Simulation summary

Compound; Space group; Functional; Remark; Bulk over shear modulus; Longitudinal sound speed [km/s]; Transverse sound speed [km/s]; Mean sound speed [km/s]; Debye temperature [K]; Minimum lattice thermal conductivity [W/(m K)]
Ti2Ni9In; P4/mmm; r2SCAN meta-GGA; metallic, and in good metals electrons carry most of the heat; 2.14; 6.10; 3.28; 3.66; 479; 1.4
Ca2AgSn3; Cm; r2SCAN meta-GGA; metallic, and in good metals electrons carry most of the heat; 3.43; 3.43; 1.57; 1.77; 177; 0.41
Na2In2SeS3; C2; r2SCAN+rVV10; -; 3.55; 3.30; 1.49; 1.68; 168; 0.39
ScHfNb; P4/nmm; r2SCAN meta-GGA; metallic, and in good metals electrons carry most of the heat; 2.20; 4.26; 2.27; 2.53; 270; 0.63
HfNbGe; I4/mmm; r2SCAN meta-GGA; metallic, and in good metals electrons carry most of the heat; 2.28; 4.88; 2.57; 2.87; 325; 0.80
InTa2Se2S2; Imm2; r2SCAN meta-GGA; metallic, and in good metals electrons carry most of the heat; 1.81; 3.45; 1.95; 2.17; 226; 0.50
meisserite (Na5UO2(HSO4)(SO4)3·H2O); -; r2SCAN meta-GGA; -; 1.94; 4.28; 2.37; 2.64; 339; 0.94
HoMnO3 (holmium manganite); Pnma; r2SCAN+U; -; 2.24; 6.00; 3.18; 3.55; 472; 1.4
YCu4Zn; F-43m; r2SCAN meta-GGA; metallic, and in good metals electrons carry most of the heat; 2.56; 4.79; 2.43; 2.72; 332; 0.90
Cd2SnGeP4; I-4; r2SCAN meta-GGA; -; 1.99; 4.97; 2.73; 3.04; 314; 0.70
Sc2RhZn; Pmma; r2SCAN meta-GGA; metallic, and in good metals electrons carry most of the heat; 2.21; 5.32; 2.83; 3.16; 362; 0.91
CuPtF6; P-1; r2SCAN meta-GGA; -; 2.25; 3.37; 1.78; 1.99; 258; 0.73
BiCdO2Cl; P21/m; r2SCAN+rVV10; -; 2.77; 3.50; 1.73; 1.94; 218; 0.55
YSc2PtAu2In3; Amm2; r2SCAN meta-GGA; metallic, and in good metals electrons carry most of the heat; 2.44; 4.06; 2.09; 2.34; 253; 0.60
V8O15; P-1; r2SCAN+U; -; 2.03; 8.60; 4.69; 5.23; 721; 2.1
HoMnGe; Pnma; r2SCAN meta-GGA; metallic, and in good metals electrons carry most of the heat; 1.58; 4.33; 2.54; 2.81; 311; 0.72
Y8CoIn3; P63mc; r2SCAN meta-GGA; metallic, and in good metals electrons carry most of the heat; 1.71; 4.16; 2.39; 2.65; 262; 0.55
TaMn3; P3m1; r2SCAN meta-GGA; metallic, and in good metals electrons carry most of the heat; 1.04; 4.88; 3.17; 3.48; 429; 1.1
Y2Ru5Al9; I4/mmm; r2SCAN meta-GGA; metallic, and in good metals electrons carry most of the heat; 1.52; 6.76; 4.00; 4.43; 527; 1.3
SrNi2RuGa4; R-3m; r2SCAN meta-GGA; metallic, and in good metals electrons carry most of the heat; 1.68; 4.72; 2.72; 3.02; 349; 0.85
Y3RhIr2Zn3; P-62m; r2SCAN meta-GGA; metallic, and in good metals electrons carry most of the heat; 2.96; 4.28; 2.07; 2.32; 260; 0.66
CaAu2Sn2; C2/m; r2SCAN meta-GGA; metallic, and in good metals electrons carry most of the heat; 3.69; 3.26; 1.45; 1.64; 168; 0.41
LaBiO4; P21/c; r2SCAN meta-GGA; -; 2.29; 5.10; 2.68; 2.99; 362; 0.96
ZrTe2 (zirconium ditelluride); C2/m; r2SCAN+rVV10; metallic, and in good metals electrons carry most of the heat; 1.89; 3.91; 2.18; 2.43; 242; 0.52
CaB4O7; Pmn21; r2SCAN meta-GGA; -; 1.17; 9.61; 6.08; 6.68; 992; 3.0
hexagonal samarium trihydride; P-3c1; r2SCAN meta-GGA; -; 1.46; 4.92; 2.94; 3.26; 443; 1.3
Sr2LaFe3O9; P-3m1; r2SCAN+U; -; 1.75; 7.14; 4.07; 4.52; 594; 1.7
La2CoCrO6; R-3; r2SCAN+U; -; 1.96; 6.71; 3.70; 4.12; 545; 1.5
ZrTi2S; Cmcm; r2SCAN meta-GGA; metallic, and in good metals electrons carry most of the heat; 1.69; 6.84; 3.94; 4.37; 513; 1.3
NdCdTl; P63/mmc; r2SCAN meta-GGA; metallic, and in good metals electrons carry most of the heat; 1.68; 3.34; 1.93; 2.14; 213; 0.45
Y2MnScS6; P21/c; r2SCAN meta-GGA; -; 2.17; 5.81; 3.10; 3.47; 378; 0.90
Ba3V2O3S4; P63; r2SCAN meta-GGA; -; 2.50; 4.21; 2.15; 2.41; 254; 0.60